Calculated properties

gas-phase dissociative ionization e⁻ + InMe(CF3) → In(CF3)⁺ + CH3 + 2 e⁻
functional: PBE0-D3(BJ)//ωB97X-D3(BJ)
remark: not checked against measurements
Eth (thermochemical, 0 K): 8.88 eV

an adlayer of EtCp on Rh(211), 1.07 nm² cell
functional: r2SCAN+rVV10//rev-vdW-DF2
remark: not checked against measurements; the slab's lower magnetic state isn't used
adlayer formation energy per adsorbate at 0.9/nm², with gaseous CH4 and H2 as reference states: 4.97 eV
adlayer formation energy per adsorbate at 1.9/nm², with gaseous CH4 and H2 as reference states: 5.03 eV
adlayer formation energy per adsorbate at 2.8/nm², with gaseous CH4 and H2 as reference states: 5.38 eV
adlayer formation energy per adsorbate at 3.7/nm², with gaseous CH4 and H2 as reference states: 6.06 eV

gaseous SiMe2F2, name: difluorodimethylsilane
functional: ωB97M-V//ωB97X-D3(BJ)
C 2p contribution to the hole orbital after ionisation without geometry relaxation: 65 %
F 2p contribution to the hole orbital after ionisation without geometry relaxation: 13 %
Si 3p contribution to the hole orbital after ionisation without geometry relaxation: 9 %
H 1s contribution to the hole orbital after ionisation without geometry relaxation: 6 %
fraction of the vertically ionized orbital outside the occupied free-atom shells: 4 %
r.m.s. radius of the orbital that loses an electron on vertical ionisation: 1.8 Å

anatase (O2Ti), migration of the B interstitial, path: the lowest for long-range travel, charge +3
functional: GGA-PBEsol
remark: not checked against measurements
lowest eigenvalue of the saddle-point elastic dipole tensor relative to the orientation-averaged ground state (positive for lattice expansion): 1.3 eV
ΔP2 (ΔP1 ≤ ΔP2 ≤ ΔP3), principal values of the saddle-point elastic dipole minus the orientation-averaged ground-state dipole, positive = expansive: 3.9 eV
highest principal value of the activation elastic dipole tensor (saddle point minus orientation-averaged ground state, positive for expansion): 4.9 eV